First-principles data

DFT (r2SCAN) predicts that Y₅Sb₃ (space group No. 193) (remark: the magnetic order is undecided) has a largest atomic magnetic moment of 0.26 Bohr magnetons, a saturation magnetization of 0.07 T, an unsigned degree of spin polarisation at E_F of 13 % and an energy of the lowest non-ferromagnetic order relative to the ferromagnetic state of 1 meV per magnetic atom.
Boltzmann equation in r²SCAN+rVV10 predicts that Cu₂ZnSiTe₂S₂ (space group No. 1) (temperature: 300) has a direction-averaged lattice thermal conductivity κ_L at 300 K from dispersion-corrected r2SCAN of 6.3 W/(m·K), a κ_lat along the lowest-conductivity axis (T = 300 K, BTE, r²SCAN) of 5.87 W/(m·K), a ratio of largest to smallest principal lattice thermal conductivity at 300 K from the phonon Boltzmann equation at the r²SCAN level of 1.13, a mean phonon Γ/ω at 300 K (r2SCAN BTE) of 2.09 % and a fraction of the phonon thermal conductivity carried by interband tunneling at 300 K (r2SCAN BTE) of 1.13 %.
Boltzmann equation in the hybrid HSE06 gives CuGeAsTe (space group No. 31) (temperature: 300) (remark: without scattering by electrons; metallic, and in good metals electrons carry most of the heat; the lattice part leaves out scattering by electrons, so may be too high) an average lattice thermal conductivity at 300 K (HSE06) of 8.5 W/(m·K), a smallest principal value of the HSE06 BTE lattice thermal conductivity tensor at 300 K of 7.52 W/(m·K) and a max-to-min anisotropy ratio of the phonon thermal conductivity at 300 K from HSE06 BTE calculations of 1.34.
In the lab, ZnTeO3 (Pbca) shows a density of 5.31 g/cm³ (experimental, not X-ray density). DFT (r2SCAN) gives ZnTeO₃ (space group No. 61) a volumetric mass density of 5.56 g/cm³, an energy above the convex hull of competing phases of 0 meV atom⁻¹ and an E_coh per atom of 3.78 eV/atom.